[r²SCAN+rVV10//rev-vdW-DF2] Si3H8 adsorbate on delta-Ni2Si(100) indexed with b < a < c, Ni termination, precovered with CO at 5.7 nm⁻², 1.05 nm² surface supercell (remark: the same calculation in rev-vdW-DF2 missed its lab check on clean surfaces; the layer rearranges into a higher form than its reference, and a lower one may exist; it may split as it lands): adsorption energy ΔE_ads (exothermic negative) = -1.68 eV
[HSE06-D3(BJ)//r²SCAN+rVV10] a-SiO2 (4.1 OH/nm²), etch step (*O)3SiF + CF2(g) → (*O)2SiF-CF2-*O (CF2 inserting into the Si-O back bond), r(Si–F) 1.58 Å, r(Si–O) 1.60, 1.61 and 1.63 Å in the initial state, scission of the 1.60 Å bond, 1.45 nm² cell (remark: not checked against measurements; one patch of a glass that a learned potential made; one site of one small amorphous model; the reference surface relaxed to a lower form; the surface is metastable, as it has a lower form): energy change on adsorption of the intact reactant (negative if bound) = -0.13 eV, E(product) − E(separated reactants) = -0.44 eV, energy change on forming the product from the separated reactants at the most favourable site identified = -1.59 eV
[rev-vdW-DF2//r²SCAN+rVV10] Ir(111) with 8.8 O/nm² on the terrace, etch step *IrO2 + *O → IrO3(g) (the Ir is an adatom, and takes O from the terrace), surface unit cell of 1.02 nm² (remark: not checked against measurements; a higher saddle may lie on the way; its electronic state is in doubt): energy barrier = 0.68 eV, reverse barrier height referenced to the adsorbed products = 0.92 eV
[r²SCAN+rVV10] NH2 adsorbed on GaN(0001), Cl-terminated at θ = 3/4 with respect to top Ga, molecularly adsorbed at 0.95 per nm² (remark: not checked against measurements; distant slab atoms move, so it may depend on the cell's size; the slab has an unscreened polarization field): adsorbate binding energy E_b (more negative = stronger binding) = -1.61 eV
[r2SCAN] amorphous In-Zn oxide (In:Zn = 1:2), Zn atom (bonded to 4 O; 3.83 Å from the defect) at interstitial H (charge -1; as H on metal; nearest metals Zn at 1.8 Å, In at 1.9 Å, In at 2.3 Å, Zn at 2.8 Å and Zn at 3.2 Å) (remark: not checked against measurements; a learned potential made the glass; usually not the lowest form at this charge; includes a lasting rearrangement of the glass; without the cell's charged background, about 0.2 eV higher per unit of positive charge; with the core hole its sign may differ): Zn 1s BE shift (initial state only) vs. mean Zn BE of the defect-free film = -0.09 eV, initial-state Zn 1s core-level binding energy shift relative to the same atom in the defect-free structure = 0.09 eV
[ωB97M-V/SMD//B3LYP-D4] the third intermediate in the aqueous cleavage of the Si-O bond of SiF3-OAl(OH)2(H2O) (a cluster model of a silicate of Al) by HF2⁻, 3 further explicit waters, etchant at 1 mol/L, associative path; at this point: adduct: Si-O Wiberg bond order (bond to the leaving group) = 0.44, intrinsic atomic orbital partial charge on the central silicon atom = 2.01 e, leaving O atom charge (IAO) = -0.88 e
[ωB97M-V/SMD//B3LYP-D4 with no outer waters] aqueous conversion of [Bi(C2HO4)(H2O)6]²⁺ (dodecahedral, singlet, ligand bound by 2 carboxyl O, protonated at carboxyl O) to [Bi(C2HO4)(H2O)5]²⁺ (pentagonal bipyramidal, singlet, ligand bound by 2 carboxyl O, protonated at carboxyl O), balanced by liquid water; ligand, in any protonation state: oxalate (remark: not checked against measurements): standard Gibbs free energy change at 25 °C = 5.9 kJ mol⁻¹
[HSE06 on r²SCAN geometries] amorphous indium-zinc oxide (1:1 In:Zn), O atom (bonded to 1 In and 3 Zn at 1.89 to 2.14 Å), melt-quench model no. 7, without defects (remark: such values missed their lab check; a learned potential made the glass): ¹⁷O NMR quadrupolar coupling parameter C_Q = -2.47 MHz